Calculated properties

| Crystal | Symmetry | Case | Method | Result |
|---|---|---|---|---|
| trigonal HgSiN$_2$ | P3m1, trigonal | - | DFT (PBEsol) | volume 12 Å³ per atom |
| cubic perovskite MgRbF3 | Pm-3m | - | DFT (PBE) | formation energy -3.3 eV per atom |
| triclinic LaYH$_2$O$_4$ | P$\bar{1}$, triclinic | 2 + 2 superlattice | r2SCAN meta-GGA | density 5.016 g/cm³; mean distance to the nearest neighbour 1.630 Å; lattice constant a 4.370 Å; lattice constant b 6.171 Å; lattice constant c 7.594 Å; mean distance from La to its 7 nearest neighbours 2.478 Å |
| cubic Ba$_4$TeSe$_3$ | Pm$\bar{3}$m, cubic | - | HSE06 hybrid DFT | calculated band gap 2.7 eV |